According to r²SCAN+rVV10, glassy Sb0.11Se0.89 (remark: a learned potential made the glass) has a density of 4.496 g/cm³, a Young's modulus of 13.6 GPa and a formation energy of 0.0314 eV/atom.
According to r²SCAN, amorphous Fe51Co38Zr11 (remark: a learned potential made the glass) has a density of 7.945 g/cm³, a mean coordination of 12.7, a mean bond length of 2.636 Å and a formation energy of 0.00794 eV/atom.
At the r²SCAN with HSE06's shift level, glassy In0.64Mg0.22Sn0.14O1.46 (remark: a learned potential made the glass) shows a refractive index at 633 nm of 2.042.
According to r²SCAN with HSE06's shift, glassy Sn0.51Al0.38In0.11O1.76 (remark: a learned potential made the glass) has a calculated Tauc gap of 2.95 eV and a refractive index at 633 nm of 1.943.
According to r²SCAN with HSE06's shift, glassy W0.11Te0.89O2.11 (remark: a learned potential made the glass) has a calculated Tauc gap of 3.51 eV and a refractive index at 633 nm of 2.209.
At the r²SCAN with HSE06's shift level, amorphous Zr58Al35Te7 oxide (remark: a learned potential made the glass) shows a calculated Tauc gap of 4.89 eV and a refractive index at 633 nm of 2.023.
According to r²SCAN with HSE06's shift, amorphous Si79Ca21 oxide (remark: a learned potential made the glass) has a calculated Tauc gap of 6.98 eV and a refractive index at 633 nm of 1.531.
At the r²SCAN with HSE06's shift level, glassy aluminum zirconium lanthanum oxynitride (Zr/(Al+Zr+La) = 0.35, La/(Al+Zr+La) = 0.28, N/(N+O) = 0.49) (remark: a learned potential made the glass) shows a calculated Tauc gap of 3.32 eV and a refractive index at 633 nm of 2.309.
According to r²SCAN, amorphous Si48B29H23 at 2.258 g/cm³ (remark: a learned potential made the glass) has a static dielectric constant of 16.9.
According to r²SCAN, amorphous Al77Y12K11 oxide (remark: a learned potential made the glass) has a static dielectric constant of 8.05.
According to r²SCAN+rVV10, glassy Ga0.2Ge0.37Te0.13S0.3 (remark: a learned potential made the glass) has a density of 4.482 g/cm³, a Young's modulus of 46.1 GPa, a mean coordination of 3.34, a mean bond length of 2.458 Å and a formation energy of -0.222 eV/atom.
According to r²SCAN with HSE06's shift, glassy silicon calcium oxynitride (Ca/(Si+Ca) = 0.32, N/(N+O) = 0.6) (remark: a learned potential made the glass) has a calculated Tauc gap of 4.90 eV and a refractive index at 633 nm of 1.882.
At the r²SCAN with HSE06's shift level, glassy Ge0.41Sb0.28Te0.15Se0.16 (remark: a learned potential made the glass) shows a refractive index at 1550 nm of 4.830.
At the r²SCAN with HSE06's shift level, glassy Ge0.34Sb0.13Te0.23S0.3 (remark: a learned potential made the glass; this method failed a lab check: Tauc gap, between like materials) shows a calculated Tauc gap of 0.724 eV.
According to r²SCAN, glassy Sn0.67In0.19Al0.08Zn0.06O1.81 (remark: a learned potential made the glass) has a static dielectric constant of 14.7.
At the r²SCAN with HSE06's shift level, glassy Ge0.09Sb0.15Te0.32S0.44 (remark: a learned potential made the glass) shows a refractive index at 1550 nm of 3.321.